Calculated properties

Formula & System & Theory & Remark & Equilibrium mole fraction at the temperature corresponding to a vapor pressure of 1 mmHg \\
\hline
gaseous Ga2(C5H10N)2H4 in the saturated vapor over solid Ga2(C5H10N)2H4 (C5H10N has SMILES C1CC[N-]CC1) & molecular crystal, space group P21/c, 2 formula units per primitive cell & rev-vdW-DF2 & this method missed its lab check on differences between like compounds; melting and decomposition are ignored; this method overstates metal-organics' vapor pressures, on average over tenfold; this functional's sublimation energies depend on the pseudopotentials & 1 \\
gaseous Ta4F20 in the saturated vapor over solid Ta4F20 & crystal of discrete molecules packed in C2/m, 1 f.u. in the primitive cell & r²SCAN-D4//rev-vdW-DF2 & the same calculation in rev-vdW-DF2 missed its lab check on differences between like compounds; melting and decomposition are ignored; a very soft mode may overstate the entropy and pressure & 1 \\
gaseous ZnC11H27N3O in the saturated vapor over solid Zn2(C10H24N3O)2(Me)2 (C10H24N3O has SMILES CN(C)CC([O-])(CN(C)C)CN(C)C) & molecular crystal, space group P21/c, 2 formula units per primitive cell & r²SCAN-D4//rev-vdW-DF2 & the same calculation in rev-vdW-DF2 missed its lab check on differences between like compounds; melting and decomposition are ignored; this method overstates metal-organics' vapor pressures, on average over tenfold & 0.023 \\
gaseous Al2(C2H6NO)2(Et)4 in the saturated vapor over solid Al2(C2H6NO)2(Et)4 (C2H6NO has SMILES NCC[O-]) & molecular solid crystallizing in P21/c, primitive cell containing 2 formula units & PBE0-D4//rev-vdW-DF2 & the same calculation in rev-vdW-DF2 missed its lab check on differences between like compounds; melting and decomposition are ignored; this method overstates metal-organics' vapor pressures, on average over tenfold & 1 \\
gaseous Mo2Cl10 in the saturated vapor over solid Mo2Cl10 & molecular solid crystallizing in C2/m, primitive cell containing 3 formula units & r²SCAN+rVV10//rev-vdW-DF2 & the same calculation in rev-vdW-DF2 missed its lab check on differences between like compounds; melting and decomposition are ignored; the crystal's vibrations may need more k-points; the crystal's electronic state is unsure & 9.3e-05 \\
gaseous CuC10H17N2 in the saturated vapor over solid Cu2(C10H17N2)2 (C10H17N2 has SMILES CC1(C)CC2CC(C)(C)[N-]C2=N1) & molecular crystal, space group Pbca, 4 formula units per primitive cell & r²SCAN+rVV10//rev-vdW-DF2 & the same calculation in rev-vdW-DF2 missed its lab check on differences between like compounds; melting and decomposition are ignored & 4.6e-20 \\
gaseous InBr3 in the saturated vapor over solid InBr3 & layered structure, space group C2/m, 2 formula units per primitive cell & PBE0-D4//rev-vdW-DF2 & the same calculation in rev-vdW-DF2 missed its lab check on differences between like compounds; melting and decomposition are ignored; the volume may be wrong, to judge by measurements & 0.64 \\